Task: estimate the DFT (r2SCAN) result for substitutional As on the Te site in a sheet of molybdenum(IV) telluride (MoTe₂) (12.5% As).
Answer: total magnetization of the cell 1 μ_B and maximum local spin moment 0.251 μ_B

Q: What does DFT (r2SCAN) give for a neutral W-site vacancy in tungstic oxide (WO₃) in Pm3̄m (32-atom cell)?
A: The total magnetization of the cell is 6 μ_B and the maximum local spin moment is 0.777 μ_B.

Task: estimate the DFT (r2SCAN) result for substitutional Ni on the Co site in rutile-type cobalt difluoride (1 in 8) (remark: doubtful).
Answer: total magnetization of the cell 5 μ_B and maximum local spin moment 2.613 μ_B

Q: What does DFT (PBE) give for substitutional Te on the Cl site in rock-salt caesium chloride (1 in 16)?
A: The total magnetization of the cell is 1 μ_B.

Q: What does DFT (PBE) give for P substituting for C (site 4 of 6) in TiSiC2 in P3m1 (1 in 18) (remark: doubtful)?
A: The total magnetization of the cell is 0.935 μ_B.

Task: estimate the DFT (r2SCAN) result for neutral antisite Li on the Si sublattice in dilithium metasilicate (Li₂SiO₃) in Cmc2₁ (48-atom cell).
Answer: total magnetization of the cell 3 μ_B and maximum local spin moment 1.023 μ_B

Task: estimate the DFT (r2SCAN) result for a neutral Si-site vacancy in silicon(IV) oxide (SiO₂) in Fddd (36-atom cell).
Answer: total magnetization of the cell 4 μ_B and maximum local spin moment 0.849 μ_B

Q: What does DFT (LDA) give for a neutral N-site vacancy in willemite-II trisilicon tetranitride in I4̄3d (28-atom cell)?
A: The total magnetization of the cell is 0.999 μ_B and the maximum local spin moment is 0.090 μ_B.

Q: What does DFT (PBEsol) give for a neutral As-site vacancy (site 6 of 6) in InAl₅As₆ in P1 (24-atom cell) (remark: doubtful)?
A: The total magnetization of the cell is 0.218 μ_B and the maximum local spin moment is 0.022 μ_B.

Q: What does DFT (PBE) give for a neutral Zn vacancy in CdZnSnO4 in Pmma (28-atom cell)?
A: The total magnetization of the cell is 2.001 μ_B and the maximum local spin moment is 0.434 μ_B.

Task: estimate the rVV10 result for substitutional As on the Si site (site 2 of 2) in Ge₅Si in P3m1 (1 in 6) (remark: doubtful).
Answer: total magnetization of the cell 0.303 μ_B and maximum local spin moment 0.022 μ_B

Task: estimate the hybrid DFT (HSE06) result for Br substituting for S (next to 3 V) in ScVS2Se2 in P3m1 (1 in 8).
Answer: total magnetization of the cell 4.501 μ_B and maximum local spin moment 1.296 μ_B

Task: estimate the DFT (r2SCAN) result for N substituting for O in calcite-type ScBO3 in R-3c (8.33% N).
Answer: total magnetization of the cell 1 μ_B and maximum local spin moment 0.573 μ_B

Q: What does PBE0 give for substitutional Sb on the Zn site in AlGaZnO₄ in Imma (1 in 4) (remark: doubtful)?
A: The total magnetization of the cell is 0.500 μ_B and the maximum local spin moment is 0.056 μ_B.

Task: estimate the revPBE result for substitutional Bi on the Ti site in strontium titanium oxide (SrTiO₃) in R3m (1 in 7).
Answer: total magnetization of the cell 1 μ_B and maximum local spin moment 0.172 μ_B

Task: estimate the DFT (PBEsol) result for a neutral O-site vacancy in β-H₂NiO₂ (under +0.75% of biaxial strain in the (0001) plane, 45-atom cell).
Answer: total magnetization of the cell 18 μ_B and maximum local spin moment 1.599 μ_B

Task: estimate the B3LYP result for a neutral I-site vacancy in cubic thallous iodide (32-atom cell) (remark: doubtful).
Answer: total magnetization of the cell 1 μ_B and maximum local spin moment 0.016 μ_B

Task: estimate the DFT (r2SCAN) result for substitutional Pb on the Co site in KCoO₂ in Cmme (1 in 8).
Answer: total magnetization of the cell 3 μ_B and maximum local spin moment 2.572 μ_B

Task: estimate the DFT (PBEsol) result for substitutional S on the N site (next to 2 Ge and 1 Si) in ordered Ge₁.₅Si₁.₅N₄ in P6̄ (1 in 16) (remark: doubtful: the moment doesn't fit the electron count, so bands are partly filled on this k-mesh).
Answer: total magnetization of the cell 0.842 μ_B and maximum local spin moment 0.173 μ_B

Task: estimate the PBE+D3(BJ) result for substitutional Sb on the Te site in In₂Ga₂Se₃Te in P3m1 (1 in 4) (remark: doubtful).
Answer: total magnetization of the cell 0.304 μ_B and maximum local spin moment 0.020 μ_B

Task: estimate the DFT (LDA) result for substitutional Bi on the Ti site in TiGeO₄ in Pnc2 (1 in 4) (remark: doubtful).
Answer: total magnetization of the cell 0.231 μ_B and maximum local spin moment 0.063 μ_B

Q: What does DFT (PBE) give for substitutional Fe on the Ti site (6-fold site) in BST 50/50 (BaSrTi₂O₆) in P4mm (1 in 6)?
A: The total magnetization of the cell is 4 μ_B and the maximum local spin moment is 2.886 μ_B.

Task: estimate the DFT (PBE) result for substitutional Cu on the Co site (next to 8 Co and 4 Ta) in ordered Ta₀.₅Nb₀.₅Co₃ in P4/mmm (16.7% Cu).
Answer: total magnetization of the cell 0.950 μ_B and maximum local spin moment 0.437 μ_B

Task: estimate the DFT (PBEsol) result for a neutral Al-on-P antisite (site 7 of 8) in In3Al5P8 in Cm (32-atom cell) (remark: doubtful).
Answer: total magnetization of the cell 0.219 μ_B and maximum local spin moment 0.026 μ_B

Task: estimate the PBE+D3(BJ) result for substitutional Pb on the In site (site 1 of 4) in In₄TeSe₂S in P3m1 (1 in 16) (remark: doubtful: the moment doesn't fit the electron count, so bands are partly filled on this k-mesh).
Answer: total magnetization of the cell 0.667 μ_B and maximum local spin moment 0.073 μ_B

Task: estimate the DFT (r2SCAN) result for substitutional Ba on the K site in K₂CaC₂O₆ in R3̄m (1 in 8) (remark: doubtful: the moment doesn't fit the electron count, so bands are partly filled on this k-mesh).
Answer: total magnetization of the cell 0.750 μ_B and maximum local spin moment 0.067 μ_B

Q: What does DFT (PBE) give for N substituting for O (site 1 of 2) in Y4AsO4Cl in P2/m (25% N) (remark: doubtful: the moment doesn't fit the electron count, so bands are partly filled on this k-mesh)?
A: The total magnetization of the cell is 0.666 μ_B and the maximum local spin moment is 0.223 μ_B.

Task: estimate the PBE+D3 result for Bi substituting for Sn in BaSnF6 in R-3 (1 in 4).
Answer: total magnetization of the cell 1 μ_B and maximum local spin moment 0.231 μ_B

Q: What does DFT (PBEsol) give for a neutral As-site vacancy (site 2 of 2) in ordered GaP₀.₂₅As₀.₇₅ in Pmm2 (32-atom cell) (remark: doubtful)?
A: The total magnetization of the cell is 0.083 μ_B and the maximum local spin moment is 0.006 μ_B.

Task: estimate the optB88-vdW result for a neutral Ga vacancy (site 1 of 3) in Ga3AlAs4 in P3m1 (32-atom cell) (remark: doubtful).
Answer: total magnetization of the cell 0.026 μ_B and maximum local spin moment 0.010 μ_B

Q: What does DFT (PBE) give for a neutral As-site vacancy in ordered AlAs₀.₅Sb₀.₅ in R3m (28-atom cell) (remark: doubtful: the moment doesn't fit the electron count, so bands are partly filled on this k-mesh)?
A: The total magnetization of the cell is 0.529 μ_B and the maximum local spin moment is 0.031 μ_B.

Task: estimate the DFT (PBEsol) result for substitutional Nb on the W site in ordered W₀.₅Mo₀.₅O₃ in P4mm (1 in 4) (remark: doubtful).
Answer: total magnetization of the cell 0.105 μ_B and maximum local spin moment 0.007 μ_B